Simulation summary

r2SCAN molecular dynamics run on bixbyite In2O3(111) fluorinated with 3.4 bridging F per nm², recoil ejection of F from the surface, F on top of the slab, bound to the surface by 2 F-In bonds, kicked 25° off the outward normal along a random unobstructed azimuth, 1.78 nm² lateral cell, 0 K (remark: not checked against measurements) finished: outward kinetic energy of escaped fluorine (estimated, 6.572 eV recoil) = 0.15 eV, outward kinetic energy of escaped fluorine (estimated, 7.057 eV recoil) = 0.53 eV, outward kinetic energy of escaped fluorine (estimated, 8.354 eV recoil) = 1.59 eV